* c-In<sub>2</sub>O<sub>3</sub>, osmium dopant on an indium site, charge +1, spin 1, on the In site with 6 O at a mean 2.18 Å, about Ci symmetry, nucleus: In with 6 O at 2.11 to 2.22 Å, 3.83 Å from the atom with the most spin, mean of 2 alike: DD-PBE0 on HSE06 geometries C<sub>Q</sub>(¹¹⁵In) -140 MHz, net unpaired spin inside the atomic Voronoi polyhedron 0.004 electrons